DFT results

1. Si(100)-(2×1), with one Br on each dimer atom, etch step (*Si)2(*SiBr)SiBr + H2O(g) → (*Si)2SiBr(OH) + *SiHBr (H2O breaking the Si-Si dimer bond), 1.18 nm² cell: r²SCAN+rVV10 (remark: not checked against measurements) binding energy of the reactant to the surface (negative if bound) -0.31 eV
2. amorphous indium zinc oxide with an atomic In:Zn ratio of 1:2, O atom (bonded to 2 In and 1 Zn at 2.03 to 2.13 Å), defect-free, quenched sample 6: r²SCAN with semicore states (remark: such values missed their lab check; a learned potential made the glass) ¹⁷O NMR quadrupolar coupling parameter C_Q -4.04 MHz
3. amorphous Ga-Zn oxide (Ga:Zn = 1:1), O atom (bonded to 1 Ga and 3 Zn; 3.00 Å from the defect) at interstitial H (charge +1; as a hydroxyl; nearest metals Ga at 2.4 Å, Zn at 2.4 Å, Ga at 2.7 Å, Ga at 2.7 Å and Zn at 2.9 Å): HSE06 on r²SCAN geometries (remark: such values missed their lab check; a learned potential made the glass; includes a lasting rearrangement of the glass) ¹⁷O NMR quadrupolar coupling parameter C_Q 1.65 MHz
4. SiHCl$_3$ adsorbed on Ge(100)-(2×1) with one OH and one H per dimer, all OH on the same side of the row, coverage 0.78 per nm², reacted: split into SiOHCl3 (with OH from the surface, unbound) and H (on Ge), 1 Si-H bond opened: HSE06-D3//r²SCAN+rVV10 (remark: not checked against measurements; other products may be lower) reactive chemisorption energy, gas-phase reference (negative = exothermic) -1.72 eV